Relaxed structures from a DFT study of these cases:
- an N dangling bond (backed by three Ga) with S in place of the N near the interface of SiO2 on the polar faces of Al0.25Ga0.75N
- an N dangling bond (backed by three Ga) near the interface of SiO2 on the polar faces of Al0.25Ga0.75N

They can include metastable forms and reference structures, such as a clean host or a free molecule. Learned potentials proposed many of the starting structures, and made any amorphous part.

A periodic cell (Al20Ga59H5N74O73SSi33, charge +1, net moment 1 μB), relaxed in r2SCAN:
265
Lattice="11.4786 0 0 -0.4415 11.4701 0 0.8757 -0.6175 24.9292" pbc="T T T"
S 7.222 1.968 0.382
N 2.315 8.831 0.425
N 8.544 7.161 0.508
N 4.625 11.039 0.55
N 9.479 4.185 0.693
N 0.211 6.45 0.708
N 5.44 7.952 0.676
N 6.292 5.015 0.815
N 3.334 5.72 0.755
N 7.797 10.309 0.806
N 1.898 0.396 0.866
N 10.416 1.122 0.918
N 4.123 2.714 0.905
N 1.055 3.389 0.859
N 10.772 9.557 0.852
Ga 4.092 9.3 1.217
Ga 3.765 0.853 1.292
Ga 8.114 5.419 1.332
Ga 1.95 7.042 1.289
Ga 10.338 7.71 1.252
Ga 7.258 8.505 1.309
Al 1.068 10.054 1.296
Ga 6.779 -0.007 1.363
Ga 9.144 2.431 1.446
Ga 11.215 4.718 1.371
Al 5.031 6.241 1.44
Al 9.497 10.852 1.427
Al 0.627 1.647 1.465
Ga 5.845 3.289 1.519
Ga 2.788 3.977 1.453
N 10.304 7.724 3.222
N 4.129 9.237 3.215
N 1.127 9.986 3.204
N 6.795 0.095 3.288
N 3.752 0.869 3.265
N 0.651 1.649 3.325
N 11.203 4.699 3.305
N 8.073 5.457 3.285
N 5.029 6.243 3.315
N 2.001 7.022 3.266
N 7.185 8.491 3.255
N 9.463 10.8 3.301
N 9.01 2.418 3.361
N 5.919 3.237 3.412
N 2.832 4.005 3.373
Ga 1.976 0.333 3.885
Ga 10.354 1.118 3.95
Al 3.283 5.758 3.937
Ga 0.193 6.492 3.904
Ga 8.547 7.24 3.922
Al 5.45 8.012 3.894
Al 2.406 8.769 3.9
Ga 10.805 9.51 3.875
Ga 7.689 10.281 3.93
Ga 4.588 11.034 3.926
Ga 7.229 1.892 3.95
Ga 4.138 2.659 3.967
Ga 1.055 3.436 3.971
Ga 9.431 4.221 3.966
Al 6.346 5 3.957
N 1.963 0.348 5.825
N 6.35 4.985 5.838
N 3.255 5.764 5.828
N 5.439 8.042 5.794
N 2.429 8.748 5.819
N 10.798 9.522 5.817
N 10.343 1.118 5.874
N 7.212 1.849 5.886
N 4.137 2.657 5.894
N 1.018 3.45 5.893
N 9.469 4.222 5.896
N 0.211 6.46 5.866
N 8.549 7.259 5.865
N 7.645 10.321 5.877
N 4.621 11.019 5.882
Al 1.951 6.993 6.444
Al 6.787 0.1 6.491
Ga 3.72 0.848 6.497
Ga 0.641 1.627 6.493
Ga 9.001 2.401 6.472
Ga 5.922 3.194 6.504
Ga 2.804 3.967 6.479
Al 11.211 4.705 6.481
Ga 8.105 5.475 6.542
Ga 5.032 6.26 6.527
Ga 10.33 7.755 6.483
Ga 7.2 8.519 6.52
Al 4.163 9.267 6.47
Ga 1.079 10.041 6.472
Ga 9.455 10.787 6.468
N 1.951 6.968 8.336
N 6.782 0.116 8.384
N 3.693 0.893 8.443
N 0.673 1.582 8.43
N 8.997 2.389 8.386
N 2.832 3.925 8.407
N 11.208 4.675 8.358
N 10.303 7.779 8.424
N 4.2 9.241 8.377
N 1.089 10.103 8.432
N 9.462 10.773 8.398
N 5.888 3.232 8.451
N 8.059 5.452 8.486
N 5.081 6.254 8.512
N 7.157 8.489 8.476
Ga 2.401 8.766 8.934
Ga 10.331 1.108 8.993
Ga 7.228 1.914 9.043
Al 4.138 2.682 8.958
Ga 9.44 4.17 9.038
Ga 0.142 6.471 8.968
Ga 7.681 10.292 9.02
Ga 4.582 11.052 9.045
Al 1.98 0.376 9.072
Ga 1.053 3.396 9.06
Al 6.341 4.957 9.149
Ga 3.293 5.693 9.053
Ga 8.54 7.249 9.124
Ga 10.803 9.546 9.1
Al 5.443 8.016 9.167
N 4.104 2.733 10.79
N 10.319 1.123 10.893
N 9.452 4.105 10.945
N 0.175 6.493 10.89
N 2.38 8.689 10.862
N 7.714 10.295 10.935
N 2.013 0.396 11.018
N 7.271 1.919 10.991
N 1.01 3.311 11.002
N 3.221 5.726 11.034
N 4.55 11.029 11.027
N 6.333 4.934 11.105
N 8.558 7.247 11.061
N 10.85 9.583 11.095
Al 1.896 6.959 11.215
N 5.362 8.081 11.154
Ga 6.811 0.115 11.537
Ga 3.826 1.01 11.541
Ga 11.216 4.675 11.541
Al 0.568 1.54 11.585
Al 9.038 2.371 11.575
Ga 5.835 3.085 11.591
Ga 1.202 10.057 11.605
Ga 9.454 10.835 11.56
Ga 2.768 3.894 11.669
Ga 8.177 5.41 11.672
Ga 7.237 8.541 11.697
Al 3.962 9.34 11.659
Ga 4.994 6.216 11.812
Ga 10.351 7.745 11.766
O 5.058 1.949 13.035
O 2.654 9.762 13.101
O 11.721 0.94 13.196
H 2.818 3.782 13.186
O 6.951 -0.067 13.308
O 9.318 2.121 13.265
O 11.394 5.137 13.281
H 10.553 7.861 13.28
O 8.694 5.249 13.389
O 7.533 8.905 13.466
O 5.004 6.015 13.635
O 9.093 11.025 13.755
Si 10.302 1.069 13.977
Si 7.506 10.399 14.053
Si 10.082 5.228 14.201
Si 5.189 2.248 14.647
O 3.266 7.679 14.569
Si 2.985 9.259 14.66
O 6.37 3.384 14.764
O 4.38 10.02 14.885
Si 4.135 6.347 14.951
O 3.718 2.7 15.148
O 10.139 3.986 15.228
O 2.99 5.222 15.234
O 10.086 6.539 15.19
O 10.625 1.443 15.514
O 5.589 0.992 15.57
O 6.906 10.453 15.568
O 1.141 3.231 15.674
Si 2.674 3.741 15.809
O 1.854 9.505 15.787
Si 5.356 10.887 15.838
O 7.733 5.564 15.892
Si 11.058 2.945 16.018
Si 7.103 4.05 16.061
O 5.021 6.587 16.331
Si 8.922 6.646 16.288
O 8.579 8.237 16.51
O 10.872 9.601 16.617
O 8.114 2.987 16.742
O 5.895 4.26 17.131
Si 0.921 9.332 17.116
Si 9.424 9.362 17.331
O 4.844 10.517 17.322
O 2.949 3.781 17.383
O 10.612 3.062 17.584
O 8.584 10.727 17.61
Si 5.567 5.758 17.653
O 9.441 6.168 17.751
O 1.042 7.874 17.859
Si 9.055 2.953 18.074
O 1.384 10.456 18.206
O 6.893 6.264 18.494
Si 3.107 4.61 18.734
O 4.365 5.632 18.722
O 9.819 8.873 18.833
Si 5.329 -0.451 18.852
Si 8.432 0.033 18.928
O 8.881 1.571 18.871
Si 8.402 5.758 18.924
O 4.421 0.892 19.034
O 1.807 5.534 18.994
O 6.848 -0.025 19.109
O 8.55 4.146 19.067
Si 1.352 7.061 19.25
Si 1.603 -0.403 19.696
O 1.958 1.173 19.763
O 3.36 3.419 19.795
O 4.421 9.766 19.794
Si 3.437 1.819 19.944
O 2.554 7.851 19.995
O 11.546 6.909 20.244
Si 9.876 9.811 20.163
O 8.579 10.75 20.242
O 11.125 10.826 20.16
O 8.876 6.455 20.306
Si 3.222 9.142 20.693
O 2.112 10.324 20.785
Si 10.163 7.117 21.036
O 9.967 8.702 21.32
O 4.011 1.696 21.45
O 5.845 -0.262 22.033
O 3.621 8.707 22.228
Si 5.04 1.046 22.447
O 10.156 6.455 22.553
O 6.254 2.003 23.009
O 6.121 8.59 23.106
O 1.61 7.263 23.202
O 10.294 1.954 23.321
O 11.58 4.276 23.27
O 5.431 4.019 23.378
O 8.924 4.207 23.395
O 2.828 4.61 23.377
O 7.428 6.182 23.425
O 7.794 10.779 23.383
O 1.555 0.87 23.501
O 4.78 6.479 23.486
Si 2.687 8.384 23.534
Ga 6.043 10.335 23.494
O 8.714 8.25 23.59
O 10.366 10.315 23.624
O 4.129 0.523 23.711
Ga 1.282 5.546 23.69
Si 9.04 6.683 23.694
O 1.926 9.826 23.678
Si 10.32 3.471 23.804
Ga 7.177 4.176 23.813
Si 6.173 7.226 23.843
Ga 11.282 0.577 23.863
Si 4.258 4.996 23.905
Si 2.68 -0.103 24.044
Si 8.888 9.799 23.951
H 5.088 2.162 24.822
H 1.958 2.767 24.762
H 11.597 9.032 24.761

A periodic cell (Al20Ga59H5N74O73SSi33, charge +3, net moment 1 μB), relaxed in r2SCAN:
265
Lattice="11.4786 0 0 -0.4415 11.4701 0 0.8757 -0.6175 24.9292" pbc="T T T"
S 7.229 1.959 0.375
N 2.32 8.822 0.42
N 8.551 7.15 0.507
N 4.631 11.032 0.544
N 9.488 4.178 0.695
N 0.219 6.443 0.711
N 5.446 7.944 0.67
N 6.299 5.006 0.815
N 3.34 5.713 0.753
N 7.803 10.299 0.804
N 1.904 0.388 0.863
N 10.421 1.114 0.917
N 4.129 2.707 0.903
N 1.061 3.382 0.858
N 10.778 9.548 0.852
Ga 10.344 7.702 1.244
Ga 4.099 9.293 1.203
Ga 3.772 0.845 1.279
Ga 8.121 5.41 1.326
Ga 1.958 7.035 1.281
Ga 7.264 8.495 1.298
Al 1.075 10.046 1.288
Ga 6.785 -0.016 1.351
Ga 9.149 2.423 1.438
Ga 2.795 3.97 1.446
Ga 11.223 4.711 1.368
Al 5.037 6.233 1.431
Al 9.504 10.844 1.419
Al 0.633 1.639 1.457
Ga 5.852 3.279 1.51
N 10.312 7.717 3.226
N 4.135 9.23 3.211
N 1.132 9.978 3.205
N 6.802 0.087 3.283
N 3.757 0.86 3.26
N 0.657 1.64 3.322
N 11.211 4.693 3.31
N 8.081 5.449 3.286
N 5.035 6.235 3.311
N 2.007 7.015 3.269
N 7.193 8.482 3.254
N 9.471 10.791 3.301
N 9.016 2.409 3.359
N 5.926 3.227 3.409
N 2.839 3.996 3.371
Ga 1.983 0.327 3.87
Ga 10.361 1.111 3.937
Ga 7.236 1.883 3.937
Al 6.351 4.99 3.941
Al 3.29 5.749 3.924
Ga 0.201 6.485 3.893
Ga 8.554 7.232 3.91
Al 5.456 8.005 3.876
Al 2.415 8.763 3.887
Ga 10.811 9.502 3.863
Ga 7.695 10.274 3.912
Ga 4.594 11.027 3.909
Ga 4.145 2.649 3.951
Ga 1.064 3.426 3.958
Ga 9.438 4.211 3.952
N 1.969 0.341 5.822
N 6.354 4.975 5.83
N 3.262 5.755 5.825
N 5.445 8.035 5.785
N 2.436 8.743 5.819
N 10.803 9.513 5.825
N 10.35 1.11 5.873
N 7.221 1.842 5.883
N 4.143 2.647 5.888
N 1.026 3.439 5.89
N 9.475 4.21 5.894
N 0.217 6.454 5.88
N 8.555 7.25 5.872
N 7.653 10.315 5.873
N 4.628 11.013 5.877
Al 1.966 6.988 6.423
Ga 1.089 10.037 6.446
Ga 9.458 10.784 6.446
Al 6.793 0.094 6.474
Ga 3.728 0.84 6.478
Ga 0.648 1.619 6.478
Ga 9.007 2.39 6.457
Ga 5.927 3.181 6.483
Ga 2.812 3.955 6.457
Al 11.217 4.688 6.458
Ga 8.108 5.457 6.512
Ga 5.041 6.253 6.5
Ga 10.335 7.747 6.464
Ga 7.2 8.517 6.49
Al 4.173 9.264 6.45
N 1.971 6.965 8.335
N 6.792 0.108 8.379
N 3.698 0.882 8.436
N 0.678 1.574 8.431
N 9.006 2.381 8.386
N 5.892 3.219 8.443
N 2.838 3.914 8.397
N 11.215 4.659 8.352
N 4.21 9.237 8.368
N 1.095 10.099 8.432
N 9.467 10.771 8.399
N 8.058 5.432 8.475
N 5.093 6.249 8.5
N 10.307 7.769 8.458
N 7.156 8.488 8.465
Al 4.144 2.668 8.939
Ga 0.18 6.444 8.887
Ga 2.418 8.772 8.911
Ga 10.34 1.106 8.986
Ga 7.234 1.907 9.024
Ga 1.069 3.381 9.041
Ga 9.443 4.159 9.013
Ga 3.317 5.673 9.024
Ga 8.499 7.227 9.05
Ga 10.817 9.567 9.037
Ga 7.683 10.288 9.004
Ga 4.589 11.049 9.024
Al 1.99 0.373 9.061
Al 6.334 4.94 9.122
Al 5.445 8.01 9.147
N 4.105 2.722 10.778
N 2.399 8.698 10.848
N 10.332 1.105 10.9
N 9.462 4.11 10.939
N 0.214 6.484 10.861
N 7.725 10.283 10.926
N 2.012 0.386 11.016
N 7.285 1.913 10.986
N 1.016 3.314 11.004
N 3.24 5.713 11.015
N 8.534 7.22 11.049
N 4.558 11.025 11.015
N 6.326 4.922 11.089
Al 1.948 6.966 11.155
N 5.379 8.076 11.156
N 10.857 9.552 11.185
Ga 10.332 7.725 11.301
Ga 6.813 0.111 11.516
Ga 3.832 1.001 11.53
Ga 11.229 4.663 11.504
Al 0.581 1.536 11.583
Al 9.049 2.364 11.556
Ga 5.835 3.067 11.574
Ga 8.146 5.367 11.634
Al 3.985 9.34 11.647
Ga 1.245 10.057 11.626
Ga 9.44 10.838 11.582
Ga 2.788 3.888 11.658
Ga 7.227 8.558 11.704
Ga 4.999 6.211 11.806
O 5.063 1.94 13.024
O 2.649 9.762 13.098
O 11.743 0.973 13.211
H 2.814 3.8 13.179
O 11.297 5.295 13.236
O 6.947 -0.104 13.285
O 9.371 2.209 13.26
O 8.597 5.229 13.395
O 7.651 8.912 13.459
O 5.015 6.045 13.634
O 9.097 11.084 13.75
Si 10.322 1.12 13.974
Si 9.994 5.144 14.127
Si 7.524 10.408 14.05
Si 5.183 2.234 14.636
O 3.238 7.678 14.572
Si 2.984 9.264 14.66
O 6.359 3.382 14.761
Si 4.13 6.357 14.945
O 4.385 10.01 14.874
O 3.716 2.693 15.138
O 9.96 6.632 15.115
O 2.99 5.224 15.213
O 10.186 4.089 15.29
H 10.806 7.048 15.342
O 10.615 1.506 15.514
O 5.601 0.984 15.553
O 6.91 10.443 15.557
O 1.149 3.265 15.686
Si 2.698 3.747 15.815
O 7.712 5.581 15.819
O 1.831 9.509 15.77
Si 5.357 10.88 15.836
Si 11.082 2.975 16.055
Si 7.077 4.046 16.056
O 5.013 6.595 16.329
Si 8.75 6.696 16.353
O 8.521 8.284 16.519
O 10.85 9.52 16.559
O 8.142 3.038 16.725
O 5.9 4.283 17.137
Si 0.911 9.333 17.113
Si 9.415 9.403 17.341
O 4.837 10.512 17.312
O 2.992 3.802 17.378
O 10.617 3.098 17.604
O 8.603 10.778 17.593
Si 5.549 5.778 17.66
O 9.429 6.177 17.71
O 1.029 7.857 17.82
Si 9.054 2.976 18.083
O 1.322 10.466 18.194
O 6.917 6.303 18.431
Si 3.113 4.615 18.748
O 4.376 5.642 18.747
Si 5.319 -0.442 18.844
O 9.822 8.906 18.824
Si 8.424 0.057 18.928
O 8.871 1.596 18.867
Si 8.403 5.778 18.934
O 4.411 0.9 19.011
O 1.806 5.539 18.966
O 6.842 -0.008 19.073
O 8.546 4.173 19.065
Si 1.354 7.066 19.236
Si 1.587 -0.389 19.7
O 1.956 1.181 19.749
O 3.354 3.421 19.798
O 4.419 9.776 19.784
Si 3.438 1.819 19.945
O 2.558 7.866 19.952
O 11.541 6.923 20.216
Si 9.87 9.834 20.174
O 8.562 10.759 20.23
O 11.107 10.858 20.166
O 8.882 6.497 20.284
Si 3.221 9.146 20.684
O 2.1 10.319 20.763
Si 10.176 7.132 21.043
O 9.973 8.716 21.315
O 4.02 1.686 21.44
O 5.85 -0.267 22.026
O 3.616 8.695 22.208
Si 5.048 1.042 22.446
O 10.159 6.449 22.537
O 6.264 2.002 23.001
O 6.12 8.582 23.097
O 1.612 7.254 23.194
O 10.293 1.953 23.32
O 11.585 4.275 23.268
O 5.438 4.011 23.376
O 8.937 4.226 23.404
O 2.833 4.598 23.374
O 7.428 6.173 23.417
O 7.804 10.765 23.374
O 1.557 0.864 23.499
O 4.78 6.472 23.482
Si 2.691 8.375 23.525
Ga 6.052 10.328 23.484
O 8.725 8.234 23.587
O 10.373 10.307 23.624
O 4.133 0.522 23.708
Ga 1.293 5.538 23.69
Si 9.043 6.661 23.69
O 1.938 9.821 23.67
Si 10.329 3.469 23.805
Ga 7.183 4.169 23.811
Si 6.175 7.219 23.835
Ga 11.282 0.572 23.858
Si 4.263 4.988 23.9
Si 8.896 9.785 23.947
Si 2.685 -0.108 24.039
H 5.092 2.159 24.819
H 1.964 2.761 24.761
H 11.603 9.023 24.76

A periodic cell (Al20Ga59H5N74O73SSi33, charge +4), relaxed in r2SCAN:
265
Lattice="11.4786 0 0 -0.4415 11.4701 0 0.8757 -0.6175 24.9292" pbc="T T T"
S 7.219 1.911 0.401
N 2.31 8.813 0.434
N 8.527 7.136 0.488
N 4.623 11.014 0.566
N 9.454 4.157 0.681
N 3.319 5.701 0.72
N 0.189 6.436 0.694
N 5.439 7.931 0.667
N 6.253 4.953 0.754
N 7.807 10.278 0.828
N 1.915 0.387 0.866
N 10.433 1.098 0.921
N 4.098 2.69 0.942
N 1.042 3.378 0.853
N 10.775 9.535 0.854
Ga 10.318 7.69 1.233
Ga 4.087 9.265 1.208
Ga 3.766 0.825 1.308
Ga 11.199 4.705 1.344
Ga 8.07 5.391 1.275
Ga 1.933 7.024 1.266
Ga 7.252 8.466 1.296
Al 1.07 10.041 1.281
Ga 9.18 2.409 1.427
Ga 2.771 3.974 1.44
Al 5.023 6.209 1.394
Al 9.509 10.826 1.425
Ga 6.334 11.398 1.378
Al 0.646 1.632 1.456
Ga 5.814 3.271 1.516
N 10.295 7.704 3.219
N 4.124 9.213 3.219
N 1.121 9.969 3.205
N 6.792 0.068 3.304
N 3.747 0.842 3.284
N 0.646 1.629 3.327
N 8.998 2.387 3.349
N 11.19 4.679 3.294
N 8.056 5.433 3.256
N 5.022 6.215 3.289
N 1.991 7 3.258
N 7.181 8.467 3.255
N 9.463 10.779 3.309
N 5.918 3.204 3.412
N 2.822 3.988 3.372
Ga 1.97 0.307 3.881
Ga 10.354 1.093 3.938
Ga 7.221 1.863 3.947
Ga 9.416 4.208 3.933
Al 6.337 4.981 3.934
Al 3.278 5.741 3.919
Ga 0.187 6.474 3.882
Ga 8.54 7.213 3.899
Al 5.443 7.984 3.875
Al 2.4 8.747 3.888
Ga 10.806 9.484 3.862
Ga 7.691 10.248 3.922
Ga 4.579 11.002 3.927
Ga 4.125 2.637 3.954
Ga 1.048 3.421 3.956
N 1.954 0.331 5.833
N 6.341 4.963 5.828
N 3.248 5.749 5.825
N 5.433 8.02 5.79
N 2.42 8.731 5.821
N 10.792 9.505 5.821
N 10.334 1.101 5.878
N 7.208 1.829 5.89
N 4.131 2.639 5.893
N 1.012 3.433 5.892
N 9.459 4.2 5.883
N 0.202 6.445 5.864
N 8.543 7.237 5.86
N 7.643 10.298 5.882
N 4.615 10.999 5.891
Al 1.945 6.978 6.431
Al 6.78 0.076 6.485
Ga 3.717 0.83 6.487
Ga 0.637 1.612 6.481
Ga 8.992 2.385 6.46
Ga 5.914 3.174 6.489
Ga 2.802 3.953 6.458
Al 11.204 4.692 6.458
Ga 8.094 5.455 6.516
Ga 5.025 6.242 6.509
Ga 10.323 7.737 6.465
Ga 7.19 8.496 6.503
Al 4.156 9.246 6.463
Ga 1.074 10.021 6.466
Ga 9.449 10.765 6.459
N 1.943 6.957 8.343
N 6.781 0.096 8.388
N 3.69 0.879 8.444
N 0.664 1.569 8.431
N 8.993 2.374 8.387
N 5.882 3.213 8.448
N 2.826 3.913 8.404
N 11.2 4.667 8.357
N 10.295 7.774 8.429
N 4.194 9.224 8.38
N 1.081 10.089 8.44
N 9.458 10.759 8.404
N 8.053 5.438 8.476
N 5.076 6.239 8.509
N 7.151 8.475 8.478
Al 4.136 2.662 8.947
Ga 0.144 6.462 8.949
Ga 2.398 8.758 8.943
Ga 10.33 1.092 8.994
Ga 7.222 1.895 9.034
Ga 1.054 3.379 9.032
Ga 9.432 4.159 9.019
Ga 3.291 5.682 9.037
Ga 7.68 10.276 9.023
Ga 4.575 11.033 9.041
Al 1.979 0.36 9.072
Al 6.331 4.939 9.134
Ga 8.534 7.234 9.103
Ga 10.807 9.537 9.105
Al 5.433 8.001 9.167
N 4.086 2.734 10.795
N 10.311 1.111 10.895
N 9.452 4.094 10.937
N 0.153 6.506 10.89
N 2.374 8.687 10.877
N 7.714 10.285 10.94
N 2.009 0.396 11.018
N 7.266 1.908 10.983
N 0.992 3.307 10.992
N 3.209 5.718 11.033
N 4.545 11.021 11.025
N 6.327 4.92 11.098
N 8.538 7.245 11.057
N 10.847 9.588 11.132
Al 1.889 6.964 11.226
N 5.355 8.075 11.161
Ga 6.793 0.108 11.536
Ga 11.209 4.674 11.527
Ga 3.821 0.999 11.554
Al 0.564 1.526 11.588
Al 9.022 2.357 11.587
Ga 5.832 3.076 11.6
Ga 2.762 3.899 11.627
Ga 1.216 10.067 11.648
Ga 9.435 10.833 11.618
Ga 8.142 5.408 11.662
Ga 10.328 7.746 11.727
Ga 7.209 8.545 11.715
Al 3.953 9.341 11.683
Ga 4.985 6.218 11.817
O 5.074 1.938 13.017
O 2.651 9.804 13.106
O 11.722 0.924 13.194
H 2.711 3.784 13.174
O 6.962 -0.071 13.299
O 9.34 2.136 13.269
O 11.412 5.135 13.26
H 10.414 7.857 13.285
O 8.73 5.197 13.355
O 7.545 8.917 13.473
O 5.005 5.999 13.625
O 9.095 11.036 13.748
Si 10.315 1.079 13.993
Si 7.506 10.41 14.08
Si 10.116 5.217 14.202
O 3.279 7.7 14.499
Si 5.203 2.262 14.637
O 6.395 3.389 14.73
Si 3.001 9.281 14.671
Si 4.126 6.367 14.937
O 4.406 10.027 14.876
O 3.72 2.749 15.072
O 10.093 6.571 15.123
O 10.182 4.009 15.245
O 2.968 5.244 15.193
O 10.641 1.462 15.52
O 5.572 1.007 15.564
O 6.905 10.485 15.584
O 1.163 3.238 15.693
Si 2.691 3.766 15.809
O 7.762 5.593 15.809
O 1.9 9.519 15.816
Si 5.346 10.904 15.863
Si 7.123 4.076 16.029
Si 11.088 2.951 16.05
O 5.004 6.614 16.309
Si 8.929 6.685 16.257
O 8.637 8.281 16.472
O 10.928 9.639 16.624
O 8.141 3.026 16.714
O 5.914 4.304 17.082
Si 0.97 9.377 17.159
Si 9.479 9.396 17.332
O 4.822 10.542 17.337
O 3.024 3.811 17.363
O 10.62 3.081 17.598
Si 5.579 5.792 17.633
O 8.631 10.756 17.599
O 9.46 6.178 17.698
O 1.081 7.917 17.894
Si 9.052 2.976 18.072
O 1.432 10.514 18.236
O 6.926 6.311 18.424
Si 3.143 4.627 18.737
O 4.402 5.652 18.72
O 9.861 8.896 18.83
Si 5.355 -0.447 18.882
Si 8.466 0.042 18.926
O 8.87 1.595 18.86
Si 8.421 5.791 18.892
O 8.547 4.18 19.046
O 1.835 5.545 18.964
O 6.886 -0.055 19.095
O 4.469 0.903 19.089
Si 1.387 7.069 19.266
Si 1.658 -0.38 19.75
O 3.389 3.438 19.792
O 4.461 9.769 19.828
O 2.051 1.182 19.911
Si 3.53 1.851 20.022
O 2.606 7.828 20.018
Si 9.923 9.829 20.168
O 8.626 10.773 20.24
O 11.169 10.848 20.182
O 8.901 6.496 20.259
O 11.58 6.904 20.256
Si 3.259 9.128 20.713
O 2.14 10.294 20.82
Si 10.184 7.125 21.027
O 10.005 8.712 21.32
O 4.229 1.84 21.489
O 5.954 -0.155 22.079
O 3.655 8.703 22.253
Si 5.183 1.161 22.547
O 10.133 6.434 22.535
O 6.154 8.601 23.107
O 5.398 4.193 23.178
O 1.59 7.28 23.211
O 10.275 1.905 23.345
O 6.295 2.108 23.321
O 11.543 4.254 23.271
O 8.867 4.13 23.386
O 2.781 4.64 23.354
O 7.419 6.18 23.404
O 1.59 0.877 23.507
O 4.735 6.547 23.5
Si 2.696 8.376 23.535
Ga 6.043 10.334 23.504
O 7.809 10.808 23.462
O 8.723 8.256 23.581
O 4.172 0.546 23.71
Ga 7.105 3.919 23.738
Ga 1.229 5.557 23.656
Si 9.004 6.674 23.664
O 1.958 9.831 23.691
O 10.386 10.298 23.651
Ga 11.323 0.555 23.841
Si 10.282 3.442 23.785
Si 6.185 7.214 23.82
Si 4.212 5.046 23.86
Si 2.728 -0.097 24.034
Si 8.908 9.786 23.975
H 1.95 2.752 24.756
H 11.602 9.011 24.761
H 5.079 2.123 24.859
